Computed values

crystal & symmetry & system & method & remark & result \\
\hline
infinite-layer SrCuO$_2$ & #123 & biaxially strained by -1.6% in the (001) plane & DFT-LDA & - & min. optical phonon freq. at Γ (imag. as negative) 158.4 cm^-1 \\
AgCuCo$_2$O$_4$ & #187 & in the AgCuFe$_2$O$_4$ lattice & GGA-PBEsol & without LO-TO splitting & highest phonon wavenumber at q = 0 (without LO–TO splitting) 663 cm^-1 \\
BaMgOPo & #186 & biaxially strained by +3% in the (0001) plane & HSE & - & theoretical bandgap 2.61 eV \\
Mg$_4$STe$_2$Se & #6 & - & HSE & - & theoretical bandgap 2.44 eV \\
Ta2Mo3W & Cmmm & - & GGA-PBEsol & - & compression modulus 265 GPa \\
AgCu2Ga & P4/mmm & - & BLYP & - & atomic volume 15.5 Å^3/atom \\
Ga$_2$PN & #115 & - & r²SCAN & - & ρ$_{calc}$ 4.957 g/cm3; mean distance to the closest neighbouring atom 2.103 Å; cell parameter a 3.530 Å; cell length c 4.959 Å; mean distance between the nitrogen site and the 4 closest atoms 2.043 Å \\
FeRhCoSi & #216 & - & HSE & without LO-TO splitting & highest phonon wavenumber at q = 0 (without LO–TO splitting) 288 cm^-1 \\